strained cells' levels (r²SCAN, without spin-orbit coupling) predicts that orthorhombic Sr₆GeN₂Se [Pmn2₁] (temperature: 600, bands: hse06, carriers: holes, doping: 19) has a valence-band deformation potential of 1.9 eV. strained cells' levels (r²SCAN, without spin-orbit coupling) predicts that cubic Ca₆Sn₂NF [Fm-3m] has a valence-band deformation potential of 3.9 eV. strained cells' levels (r²SCAN, without spin-orbit coupling) predicts that tetragonal Ag₂MgSiTe₄ [I-42m] (temperature: 600, bands: hse06, carriers: holes, doping: 19) has a valence-band deformation potential of 1.7 eV. strained cells' levels (r²SCAN, without spin-orbit coupling) predicts that orthorhombic PaCoGe [Pnma] has a valence-band deformation potential of 1.6 eV.